First-principles data

When the reaction MoCp2Cl2* → MoCpCl2* + (Cp)* on Mo(110) precovered with 11.4 H per nm² (1.75 nm² of surface per periodic cell) is calculated with r²SCAN+rVV10//rev-vdW-DF2 (remark: the same calculation in rev-vdW-DF2 missed its lab check on clean surfaces' barriers; any barrier to entering the layer is left out; DFT didn't follow the whole path), the TS energy vs. gas-phase reactant is -1.15 eV.